Computed values

Within DFT (r2SCAN), the (211) surface of Ni3Se4 (Fd-3m) is found to have a surface energy σ of 0.7 J/m2.

Within DFT (r2SCAN), the (122) Ti3Mo13 surface (Amm2) is found to have a surface energy σ of 3.2 J/m2.

the (010) Nd2NiPtO6 surface (P2_1/c) was studied in DFT (r2SCAN), where its surface energy σ equals 1.7 J/m2.

the (310) Mn3Co surface (P4_2/mnm) was studied in DFT (r2SCAN), where its surface energy σ equals 2.0 J/m2.

the (110) Ir4GaAl2 surface (I4/mmm) was studied in DFT (r2SCAN), where its surface energy σ equals 2.0 J/m2.

The (001) surface of SrCaScRuO6 (P21) was studied in DFT (r2SCAN) (remark: may be polar), where its surface energy σ equals 1.3 J/m2.

the (110) Hg3Cd4Te6I2 surface (Cm) was studied in r²SCAN+rVV10, where its surface energy σ equals 0.3 J/m2.

The (20-23) surface of NaCrTe2 (P63/mmc) was studied in DFT (r2SCAN) (remark: may be polar), where its surface energy σ equals 0.5 J/m2.